Simulation summary

r²SCAN predicts that MgRh5V4 (P4/mmm, no. 123) has a fractional change in magnetic moment per fractional change in volume of 2.61 and a bulk modulus B of 195 GPa.
r²SCAN gives Cu3Mo2O9 (Pnma, no. 62) a fractional change in magnetic moment per fractional change in volume of 0.15 and a bulk modulus B of 46.8 GPa.
r²SCAN predicts that Al3Ba2Ga (Pmm2, no. 25) has a fractional change in magnetic moment per fractional change in volume of -1.95 and a bulk modulus B of 37.8 GPa.
r²SCAN gives Co3Fe5 (I4/mmm, no. 139) a fractional change in magnetic moment per fractional change in volume of 0.39 and a bulk modulus B of 203 GPa.
r²SCAN predicts that Mn2CoB2 (Cmmm) has a fractional change in magnetic moment per fractional change in volume of 0.76 and a bulk modulus B of 215 GPa.
r²SCAN predicts that Hf2MgSc (P4mm, no. 99) has a fractional change in magnetic moment per fractional change in volume of 1.69 and a bulk modulus B of 69.4 GPa.
r²SCAN gives VMoAs2 (Pmc21) a fractional change in magnetic moment per fractional change in volume of 4.31 and a bulk modulus B of 128 GPa.
r²SCAN predicts that Ba4CaMg (P4/mmm, no. 123) has a fractional change in magnetic moment per fractional change in volume of 0.13 and a bulk modulus B of 10.9 GPa.
r²SCAN predicts that Fe5Zn4 (I4/mmm) has a fractional change in magnetic moment per fractional change in volume of 0.70 and a bulk modulus B of 132 GPa.
r²SCAN predicts that Fe3Ge2 (P-6m2, no. 187) has a fractional change in magnetic moment per fractional change in volume of 0.80 and a bulk modulus B of 139 GPa.
r²SCAN gives Ni3Y (R-3m, no. 166) a fractional change in magnetic moment per fractional change in volume of 2.13 and a bulk modulus B of 144 GPa.
r²SCAN predicts that ScZrFeRh (P4mm) has a fractional change in magnetic moment per fractional change in volume of 3.66 and a bulk modulus B of 137 GPa.
r²SCAN predicts that MnSc4Zn3 (P4/mmm, no. 123) has a fractional change in magnetic moment per fractional change in volume of 0.51 and a bulk modulus B of 75.2 GPa.
r²SCAN gives NiRu3Sc4 (P4/mmm, no. 123) a fractional change in magnetic moment per fractional change in volume of 4.53 and a bulk modulus B of 141 GPa.
r2SCAN+U gives CoTi2O2(PO4)2 (P21/c) a fractional change in magnetic moment per fractional change in volume of 0.01 and a bulk modulus B of 98.5 GPa.
r²SCAN gives AgS4TiZr (Imm2, no. 44) a fractional change in magnetic moment per fractional change in volume of 1.49 and a bulk modulus B of 78.2 GPa.
r²SCAN gives Co5Ir4Rh (P-1, no. 2) a fractional change in magnetic moment per fractional change in volume of 1.18 and a bulk modulus B of 249 GPa.
r²SCAN predicts that Co16Si7Zr6 G phase has a fractional change in magnetic moment per fractional change in volume of 2.50 and a bulk modulus B of 193 GPa.
r²SCAN predicts that Al4CrRh5 (P4/mmm, no. 123) has a fractional change in magnetic moment per fractional change in volume of 0.97 and a bulk modulus B of 202 GPa.
r²SCAN predicts that CoNi9Pt2 (P4/mmm, no. 123) has a fractional change in magnetic moment per fractional change in volume of 0.59 and a bulk modulus B of 223 GPa.
r²SCAN predicts that V2Rh3Zn (P4/mmm) has a fractional change in magnetic moment per fractional change in volume of 3.83 and a bulk modulus B of 215 GPa.
r²SCAN gives CrNdOSe2 (C2/m, no. 12) (remark: 4f moments left out) a fractional change in magnetic moment per fractional change in volume of 0.41 and a bulk modulus B of 100 GPa.
r²SCAN predicts that Fe8NbZr3 (R3m, no. 160) has a fractional change in magnetic moment per fractional change in volume of 1.23 and a bulk modulus B of 144 GPa.
r²SCAN predicts that B4Co11Pr3 (P6/mmm, no. 191) (remark: 4f moments left out) has a fractional change in magnetic moment per fractional change in volume of 1.78 and a bulk modulus B of 163 GPa.